Computed values

HSE predicts that the (001) surface of CdZn3Se4 (P-4m2) (ending in half a plane of Zn over Se, Zn, Se and Cd, from the bulk band edges) has an ionization energy of 6.00 eV.